Calculated properties

At the DD-r2SCAN level, the point defect Sb_N in aluminium nitride (net spin 1 μB at charge +5 and 0 μB at charge +4, in a metastable form at charge +4) (remark: one charge is never the lowest (negative U); the spin is unsure; an unsure charge correction; one vibration describes it poorly; such barriers missed their lab check, and real ones can be far lower) shows a ΔEb for hole capture, q = +4 (classical, from potential energy curves along the configuration coordinate) of 0.00 eV and a nonradiative hole capture barrier in the Marcus approximation, charge state +4 before capture of 0.00 eV. At the DD-r2SCAN level, the (Hᵢ–Sn_Ga) defect complex in gallium mononitride (net spin 0 μB at charge +2 and 1 μB at charge +1, in a metastable form at charge +2) (remark: one charge is never the lowest (negative U); the pair isn't bound at some charges; one vibration describes it poorly; such values missed their lab check) shows a Huang–Rhys S of the final charge state +2 after a vertical transition at the geometry of charge state +1 of 33, an effective phonon energy ħΩ in charge state +2, along the +2/+1 configuration coordinate of 42 meV, an effective phonon energy ħΩ in charge state +1, along the +2/+1 configuration coordinate of 49 meV and a free-to-bound emission linewidth at 0 K (hole capture in charge state +1) of 0.38 eV. At the DD-PBE0 on HSE06 geometries level, the (Ti_Zr–F_O) defect complex in monoclinic zirconium oxide in P2₁/c (charge 0, spin 1/2, on the O site with 3 Zr at a mean 2.09 Å, about C1 symmetry, nucleus: Zr with 7 O at 2.07 to 2.26 Å, 3.41 Å from the atom with the most spin) (remark: hardly checked against measurements for such a metal; the isotropic part is numerically unsure by about 3 MHz; the isotropic part lacks core polarization) shows an a_iso(⁹¹Zr) of -3.83 MHz. At the r2SCAN meta-GGA level, Sb at an W site in a-W₅₀Si₂₀N₃₀ (mean over sites) (remark: not checked against measurements; a learned potential made the glass; only 1 site gave a value; sites were chosen for an easy hop of the host's atom) shows a jump barrier into an adjacent tungsten vacancy of 1.22 eV. According to RPBE on r2SCAN geometries, dissolved Ca in Nb4N3 in I4/mmm (rich limits set by the pure elements or spontaneous vacancies, ignoring other compounds) (remark: the same calculation in r2SCAN missed its lab check) has an equilibrium Ea for Nb-vacancy-assisted diffusion from the ground-state site, Nb-rich of 4.61 eV and a Q (V_Nb mechanism, equilibrium, N-rich, from the most stable site) of 3.24 eV. According to r2SCAN with semicore states, an In atom (bonded to 5 O at 2.10 to 2.18 Å) in a-InZnO (In:Zn = 1:2) (defect-free, quenched sample 4) (remark: such values missed their lab check, which had only other elements; a learned potential made the glass) has a ¹¹⁵In quadrupolar coupling constant C_Q of 265 MHz. According to r2SCAN+rVV10, initially bare α-Al2O3(0001), after adsorbing 7.3 HF per nm² (1.37 nm² cell) (remark: a rebuilt layer, which a real surface needn't reach) has a ΔE_vac vs. the unmodified surface (referenced to the potential deep in the slab) of 0.84 eV. According to RPBE, interfacial W in the Cu(111)/N-TaN(0001) coincidence interface (N-terminated TaN, WC structure type) (one solute atom per 0.66 nm², matched at 4:3 surface cells, rotated by 30°, TaN strained by -0.6% and -0.6%) (remark: the same calculation in r2SCAN missed its lab check; an idealized interface, with no sites tried inside the TaN; the two sides sheared, so it depends on the coverage; the fracture surfaces are metastable) has a Rice-Wang ΔW_sep per solute, solute retained on the cleaved Cu surface (< 0 embrittling) of 2.45 eV. At the r2SCAN+rVV10 level, the reaction SnCl3* + H* → SnCl2* + HCl(g) (elimination from an adsorbed fragment; the group's Cl leaves with the other site's H, and its Sn atom bonds to that site) at two bonded surface atoms (Ge-SnCl3 and Ge-H) on otherwise H-covered Si(110) (1.25 nm² cell) (remark: not checked against measurements; no saddle was found) shows an activation energy of 2.11 eV and an overall barrier height including desorption, max(Ej − Ei) over all states i and later states j of 2.11 eV. According to ωB97M-V/SMD//B3LYP-D4 with no outer waters, aqueous [Sc(C3H3O4)(H2O)5]²⁺ (pentagonal bipyramidal, singlet, ligand bound by 2 carboxyl O, protonated at carboxyl O; ligand, in any protonation state: malonate) has a net atomic charge of scandium from intrinsic atomic orbitals of 1.49 e, a net IAO partial charge on the bound malonate of -0.48 e, an IAO group charge averaged over the water ligands of 0.20 e and a partial charge on the most positive H atom from intrinsic atomic orbital analysis of 0.447 e. At the harmonic transition-state theory on RPBE//rev-vdW-DF2 level, the reaction Ir(MeCp)(cod)* → Ir(cod)* + (MeCp)* on Ir(111) precovered with 1.2 (MeCp) per nm² (1.61 nm² cell, cod: 1,5-cyclooctadiene) (remark: the path may rise further; any barrier to entering the layer is left out; only an estimate, as no saddle converged; may be too fast, as any rise to the separated fragments isn't counted) shows a base-10 logarithm of the reaction probability per incident gas molecule at 300 °C, if not blocked by the layer of -27.8. According to LAK on r2SCAN geometries, an O atom (bonded to 3 Ga; 3.97 Å from the defect) at an O vacancy with one H 2.6 Å away (charge -1; as H on metal; the missing O was bonded to 4 Zn; the metals nearest to the vacant site are Zn at 1.5 Å, Zn at 1.6 Å, Zn at 1.8 Å, Zn at 2.1 Å and Zn at 3.5 Å) in a-GaZnO (Ga:Zn = 1:2) (remark: such values missed their lab check; a learned potential made the glass; metals trap two of the electrons, and in HSE06 such forms are almost never as stable as charge +1) has a nuclear quadrupole coupling constant C_Q of ¹⁷O of 4.51 MHz. At the optB86b-vdW on r2SCAN geometries level, Cd migration by the vacancy mechanism in MoC in P-6m2 (on Mo's site, paired with a vacancy of Mo) (remark: not checked against measurements; activation energies built on it missed their lab check) shows a migration energy in the (001) plane of 3.69 eV, an Em (3D), upper bound of 3.84 eV and an E_saddle,max (solute hops) − E_min (solute–vacancy pair) of 2.11 eV. At the HSE06 ΔSCF on r2SCAN+rVV10 geometries level, an N atom (bonded to 2 H and N) of intact adsorbed N2H4 on clean Ge(100)-p(2×2) surface with asymmetric dimers (coverage 0.78 per nm²) (remark: not checked against measurements; less sure, as electrons probably drifted into a level that the hole pulls down) shows a chemical shift ΔEb of the nitrogen 1s binding energy relative to nitrogen bonded to 2 hydrogen atoms and to nitrogen in N₂H₄ vapour of -0.58 eV. At the harmonic transition-state theory on RPBE//rev-vdW-DF2 level, the reaction chd* → cyclo[CH2CHCHCHCHCH]* + H* on Rh(111) precovered with 1.3 hfac per nm² (1.57 nm² cell, chd: 1,3-cyclohexadiene, hfac: hexafluoroacetylacetonate) (remark: may be too fast, as any rise to the separated fragments isn't counted) shows a log10 of the forward rate coefficient in s⁻¹ at 200 °C of 10.8, a log10 of the forward rate coefficient in s⁻¹ at 300 °C of 11.3 and a log10 of the forward rate coefficient in s⁻¹ at 400 °C of 11.6. At the rev-vdW-DF2 level, the reaction Sc(Me-amd)Cp2* → Sc(Me-amd)(Cp)* + (Cp)* on Al/Sc-terminated Al3Sc(111) (Me-amd: N,N'-dimethylacetamidinate) (remark: this method puts whole depositions too far uphill) shows a reaction energy at infinite separation of the adsorbed species of -1.14 eV. According to r2SCAN+rVV10, a neutral Bi atom on Si's site in clean Si(001)-2×1, with its top layer of P (2.36 nm² cell) (remark: includes a rearrangement of the surface) has a mean nearest-neighbour Bi–host distance in the third atomic layer, below a dimer row of 2.59 Å. At the HSE06-D3(BJ)//r2SCAN+rVV10 with a CCSD(T) cluster correction level, the etch step (*O)3Si(CF3) + HCl(g) → (*O)3SiCl + CHF3(g) (HCl replacing CF3) on α-cristobalite SiO₂(101) slab terminated by 4.9 single Si–OH groups per nm² of surface (1.63 nm² cell) (remark: r2SCAN+rVV10 missed its lab check on barriers) shows a ΔE‡ relative to the adsorbed reactants of 3.08 eV. At the r2SCAN+rVV10 level, perovskite CaTiO3 with 1 Na for Ca and 1 Ta for Ti in 8 formula units (one quasi-random cell, stress-free, space group P1, pseudocubic axes a ≤ b ≤ c) (remark: not checked against measurements; the perovskite cell's tilts and polarity may come from its cation order; the cell is polar, so this may be a frozen ferroelectric's response; includes local shifts around the defects) shows an ionic polarisation (point-charge model, formal valences) of 10.9 μC cm⁻². At the HSE06 (relaxed in HSE06) + transition-state theory with r2SCAN prefactors level, interstitial H in amorphous In-Ga-Zn oxide (In:Ga:Zn = 2:2:1) (mean over samples) (remark: a learned potential made the glass; the activation energy is too high, to judge by measurements) shows a log10 of the defect diffusion coefficient in cm²/s at 100 °C, with the Fermi level at the CBM and trapping at charge -1 of -17.5, a log10 of the defect diffusion coefficient in cm²/s at 200 °C, with the Fermi level at the CBM and trapping at charge -1 of -14.1, a log10 of the defect diffusion coefficient in cm²/s at 300 °C, with the Fermi level at the CBM and trapping at charge -1 of -11.9 and a log10 of the defect diffusion coefficient in cm²/s at 400 °C, with the Fermi level at the CBM and trapping at charge -1 of -10.4. According to r2SCAN ΔSCF on r2SCAN+rVV10 geometries, an O atom (bonded to H and O, and to Ga of the surface) of intact adsorbed H2O2 on clean GaAs(110) slab (coverage 0.74 per nm²) (remark: not checked against measurements; at best metastable, as a reacted form is lower; less sure, as electrons probably drifted into a level that the hole pulls down) has an O 1s CLS vs. gaseous H₂O₂ (O site bonded to H and O) of -2.06 eV and a final-state screening contribution to the O 1s XPS shift with respect to O bonded to H and O in gas-phase H₂O₂ of -3.71 eV. At the r2SCAN meta-GGA level, the (Ti_Hf–N_O) defect complex in hafnium zirconate in Pc (polar orthorhombic phase, Hf and Zr in alternate (001) planes, charge +3, on the O site with 2 Hf at 2.04 to 2.13 Å and 1 Zr at 2.17 Å, atom: Ti with 6 O at 1.91 to 2.23 Å and 1 N at 1.98 Å, part of the defect) shows a ground-state Bader charge of Ti of 2.22 e. According to LAK on r2SCAN geometries, an O atom (bonded to 2 Ga and 2 Zn at 1.88 to 2.16 Å) in a-GaZnO (Ga:Zn = 1:1) (defect-free, quenched sample 3) (remark: such values missed their lab check; a learned potential made the glass) has a nuclear quadrupole coupling constant C_Q of ¹⁷O of 1.91 MHz. According to HSE06 hybrid DFT, Lu on Hf's site in monoclinic HfO2 in P21/c (charge +1, spin 1, about C1 symmetry, nucleus: O with 2 Hf at 2.14 to 2.17 Å and 1 Lu at 2.35 Å, with the most spin) (remark: a lower, rearranged state exists) has an isotropic ¹⁷O hyperfine constant A_iso of -22.1 MHz, an electron–nuclear dipolar coupling constant T for ¹⁷O (A∥ = A_iso + 2T) of -60.2 MHz, a CQ(¹⁷O) of -14.5 MHz, a η_EFG of 0.27, a net spin within the atom's Voronoi cell of 0.812 electrons and a local s-channel spin population (PAW-sphere projection) of 0.011 electrons.